First-principles data

Calculations on the Y-Cu-Zn compound YCuZn in #189 with r2SCAN yield an electronic density of states at the Fermi level N(EF) of 0.60 per eV per atom.